Calculated properties

DFT (PBE) gives the (100) surface of SrFe2As2 (I4/mmm) (4.0 Å film) (remark: doubtful) an E_vac − E_VBM of 4.56 eV. DFT (r2SCAN) predicts that rhombohedral As4In8N3P (R3m) (remark: doubtful: it includes the strain energy of another functional's geometry) has a mixing energy relative to In2PAs and In2NAs in the R3m structure of 18.67 meV/atom.